HSE predicts that a free-standing 2D crystal of Sn4Se3Te (+0.75% biaxial strain in its plane) has a calculated band gap Eg of 1.53 eV. HSE12s predicts that the indium selenide In3Se4 (R-3m, No. 166) (-3.6% uniaxial strain along [1-100], other dimensions held) has a calculated band gap Eg of 0.00 eV. Experimentally, In3Se4 (phase not stated) has an optical gap of 0.55 eV (approximate, self-doped n-type).